DFT results

## Fr2NaFeCl6 (space group Fm-3m, #225)
r²SCAN results
net spin moment: 0.50 μ_B/atom

## BaCuSi (space group P-6m2), (11-20) surface, 10.3 Å film
LDA results
remark: doubtful: it includes the strain energy of another functional's geometry
γ_surf: 0.89 J m-2

## CrTi2MoN4 (space group P3m1)
r²SCAN results
near-Fermi-level density of states (DOS, window half-width ≈ 0.4 eV): 0.587 states/eV per atom

## Zr2Ni4InGa (space group P-3m1)
GGA-PBEsol results
remark: without LO-TO splitting
ω_max(Γ): 258 1/cm